We ran RPBE on rescaled r2SCAN geometries on I at a vacancy trap on the N sublattice of hexagonal TaN (P-62m) (remark: not checked against measurements; the small cell strains the interstitial, raising its energy; the small cell strains the trapped impurity, raising its energy) and found that its common logarithm of the vacancy content per matrix atom that puts half of the I in I–vacancy complexes at 100 °C is -42.5, its common logarithm of the vacancy content per matrix atom that puts half of the I in I–vacancy complexes at 400 °C is -23.5 and its common logarithm of the vacancy content per matrix atom that puts half of the I in I–vacancy complexes at 800 °C is -14.6.